Task: estimate the PBEsol on r²SCAN geometries result for the Si primary knock-on atom (PKA) in silicon nitride (β-Si3N4 structure, bonded to 4 N, 182-atom cell at 0 K, kicked along [0.18 -0.36 0.18 -1], 49° from pointing at a bonded neighbour, on a line that passes 0.8 Å from the Si atom 4.1 Å ahead, one trajectory after a recoil of 67.5 eV) (remark: not checked against measurements).
Answer: maximum potential energy along the trajectory relative to the perfect crystal 45.48 eV

Q: What does RPBE on r²SCAN geometries give for the Si primary knock-on atom (PKA) in silicon (Fd3̄m) (E_PKA = 11.9 eV, single run, coordination 4 Si, 144-atom box, 0 K, recoil angle ≈3° to [311] and 32° to a PKA-to-neighbor bond vector, impact parameter b = 1.2 Å for Si 2.0 Å ahead) (remark: not checked against measurements)?
A: The maximum potential energy along the trajectory relative to the perfect crystal is 9.45 eV.

Task: estimate the PBEsol on r²SCAN geometries result for the C primary knock-on atom (PKA) in silicon carbide (F4̄3m) (primary knock-on atom with 4 bonds to Si, initial kinetic energy 20.6 eV, directed along [0.17 -1 0.01], 48° from head-on with a bonded neighbor, aimed 0.7 Å wide of the C atom 4.3 Å ahead, one 184-atom simulation at 0 K) (remark: not checked against measurements).
Answer: maximum potential energy along the trajectory relative to the perfect crystal 16.57 eV

Q: What does r²SCAN molecular dynamics give for a recoiling Si atom in SiGe (F-43m) (bonded to 4 Ge, 144-atom cell at 0 K, kicked along [1 1 0.17], 28° from pointing at a bonded neighbour, on a line that passes 0.5 Å from the Si atom 3.9 Å ahead, one trajectory after a recoil of 22.6 eV)?
A: The E_pot(t = 415.27 fs) − E_pot(perfect crystal) is 12.54 eV, the E_pot(t = 622.54 fs) − E_pot(perfect crystal) is 9.21 eV and the E_pot(t = 931.57 fs) − E_pot(perfect crystal) is 8.76 eV.

Q: What does PBEsol on r²SCAN geometries give for a recoiling Ge atom in Ge (Fd-3m) (bonded to 4 Ge, 144-atom cell at 0 K, kicked about 3° off [100], 52° from pointing at a bonded neighbour, on a line that passes 1.9 Å from the Ge atom 1.5 Å ahead, one trajectory after a recoil of 17.2 eV) (remark: not checked against measurements)?
A: The maximum potential energy along the trajectory relative to the perfect crystal is 12.34 eV.

Q: What does PBEsol on r²SCAN geometries give for the Al primary knock-on atom (PKA) in aluminum nitride (P6₃mc) (wurtzite phase, primary knock-on atom with 4 N nearest neighbors, 192-atom simulation cell, T = 0 K, initial velocity toward one of them ~3° off the bond, 3° from the vector to a nearest neighbor and 108° from the c-axis, aimed 0.1 Å wide of the N atom 1.9 Å ahead, one 20.6 eV recoil event) (remark: not checked against measurements)?
A: The maximum potential energy along the trajectory relative to the perfect crystal is 14.70 eV.

Task: estimate the r²SCAN molecular dynamics result for the O primary knock-on atom (PKA) in silica (α-quartz lattice, CN = 2 (Si), N_atoms = 180, T = 0 K, angle of recoil to [0001] ≈ 3°, to an outward bond vector = 68°, impact parameter b = 1.2 Å for O at 3.0 Å along the recoil direction, E_PKA = 14.3 eV, single run).
Answer: E_pot(t = 27.98 fs) − E_pot(perfect crystal) 11.16 eV, E_pot(t = 41.48 fs) − E_pot(perfect crystal) 11.96 eV, E_pot(t = 63.83 fs) − E_pot(perfect crystal) 10.52 eV, E_pot(t = 93.43 fs) − E_pot(perfect crystal) 11.11 eV, E_pot(t = 138.43 fs) − E_pot(perfect crystal) 10.48 eV and E_pot(t = 209.68 fs) − E_pot(perfect crystal) 10.26 eV

Q: What does PBEsol on r²SCAN geometries give for the O primary knock-on atom (PKA) in magnesium oxide (Fm3̄m) (184-atom simulation box at 0 K, one trajectory at recoil energy 35.7 eV, 6 bonded Mg neighbours, knock-on along [0.59 -0.85 -1] at 46° to the direction towards one of them, Mg atom 3.5 Å forward along the recoil axis and 0.8 Å off it) (remark: not checked against measurements)?
A: The maximum potential energy along the trajectory relative to the perfect crystal is 25.89 eV.

Task: estimate the r²SCAN molecular dynamics result for a recoiling O atom in HfO2 (monoclinic baddeleyite structure, axes a < b < c, β = 99°, bonded to 4 Hf, 192-atom cell at 0 K, kicked about 3° off [-100], 43° from pointing at a bonded neighbour, on a line that passes 1.2 Å from the O atom 2.2 Å ahead, one trajectory after a recoil of 20.6 eV) (remark: may be off, as a trajectory didn't conserve energy well).
Answer: E_pot(t = 2.88 fs) − E_pot(perfect crystal) 1.49 eV, E_pot(t = 3.62 fs) − E_pot(perfect crystal) 2.44 eV, E_pot(t = 5.99 fs) − E_pot(perfect crystal) 6.59 eV, E_pot(t = 8.77 fs) − E_pot(perfect crystal) 10.01 eV, E_pot(t = 13.15 fs) − E_pot(perfect crystal) 9.43 eV and E_pot(t = 19.08 fs) − E_pot(perfect crystal) 10.90 eV